Calculations on Al on Ga's site near the interface of amorphous Al2O3 on amorphous InGaZnO4 (2.2 Å into the amorphous InGaZnO4 from interface 1) with TASK (remark: one site in one model; shallow levels aren't counted; includes a wider rearrangement of the stack) yield a stable charge state at the VBM of amorphous InGaZnO4 of 2 e and an equilibrium defect charge in the n-type limit, EF = EC of amorphous InGaZnO4 of 0.00 e.
Calculations on an O vacancy with added NH near the a-SiO2/a-InGaZnO4 interface (0.8 Å into the a-InGaZnO4 from interface 1) with HISS (remark: one site in one model; shallow levels aren't counted; includes a wider rearrangement of the stack) yield a stable charge state at the VBM of amorphous InGaZnO4 of 2 e and an equilibrium defect charge in the n-type limit, EF = EC of amorphous InGaZnO4 of 0.00 e.